Computed values

r2SCAN molecular dynamics run on Si₀.₅Ge₀.₅(100)-(2×1):H surface (initially one H per dimer atom) with HF added at a coverage of 2.4 nm⁻², recoil ejection of H from the surface, H bonded to 1 surface Ge atom and 1.66 Å lower than the highest atom, initial velocity along the outward normal, 1.22 nm² supercell, T = 0 K (remark: not checked against measurements; from the kinematics of one elastic head-on hit from behind, so not a sputtering threshold) finished: minimum He ion energy needed to transfer the threshold recoil energy = 5.07 eV, minimum Ne ion energy needed to transfer the threshold recoil energy = 18.0 eV, minimum Ar ion energy needed to transfer the threshold recoil energy = 34.0 eV, minimum Kr ion energy needed to transfer the threshold recoil energy = 69.4 eV, minimum Xe ion energy needed to transfer the threshold recoil energy = 108 eV, electron energy Ee required to produce the threshold recoil in a head-on elastic collision = 1.50 keV
r2SCAN molecular dynamics run on clean HfN(100) surface, recoil ejection of Hf from the surface, Hf bonded to 5 N atoms of the slab and 0.14 Å lower than the highest atom, initial velocity along the outward normal, 0.82 nm² supercell, T = 0 K (remark: not checked against measurements; from the kinematics of one elastic head-on hit from behind, so not a sputtering threshold) finished: minimum He ion energy needed to transfer the threshold recoil energy = 117 eV, minimum Ne ion energy needed to transfer the threshold recoil energy = 27.4 eV, minimum Ar ion energy needed to transfer the threshold recoil energy = 16.7 eV, minimum Kr ion energy needed to transfer the threshold recoil energy = 11.5 eV, minimum Xe ion energy needed to transfer the threshold recoil energy = 10.2 eV, electron energy Ee required to produce the threshold recoil in a head-on elastic collision = 535 keV
r2SCAN molecular dynamics run on fluorinated anatase TiO2(001), with 4.7 terminal F per nm², recoil ejection of O from the surface, O bonded to 2 Ti atoms of the slab and 0.91 Å lower than the highest atom, initial velocity along the outward normal, 1.28 nm² supercell, T = 0 K (remark: not checked against measurements; from the kinematics of one elastic head-on hit from behind, so not a sputtering threshold) finished: minimum He ion energy needed to transfer the threshold recoil energy = 16.0 eV, minimum Ne ion energy needed to transfer the threshold recoil energy = 10.4 eV, minimum Ar ion energy needed to transfer the threshold recoil energy = 12.5 eV, minimum Kr ion energy needed to transfer the threshold recoil energy = 19.0 eV, minimum Xe ion energy needed to transfer the threshold recoil energy = 26.5 eV, electron energy Ee required to produce the threshold recoil in a head-on elastic collision = 69.9 keV
r2SCAN molecular dynamics run on tungsten (110) (clean starting surface, added hydrogen coverage 7.1 nm⁻²), recoil ejection of H from the surface, momentum imparted along the outward normal to the topmost atom, H, held to the surface by 3 H-W bonds, 0.85 nm² surface cell at 0 K (remark: this method missed its lab check on differences between elements' cohesive energies; from the kinematics of one elastic head-on hit from behind, so not a sputtering threshold) finished: minimum He ion energy needed to transfer the threshold recoil energy = 4.93 eV, minimum Ne ion energy needed to transfer the threshold recoil energy = 17.5 eV, minimum Ar ion energy needed to transfer the threshold recoil energy = 33.0 eV, minimum Kr ion energy needed to transfer the threshold recoil energy = 67.5 eV, minimum Xe ion energy needed to transfer the threshold recoil energy = 105 eV, electron energy Ee required to produce the threshold recoil in a head-on elastic collision = 1.46 keV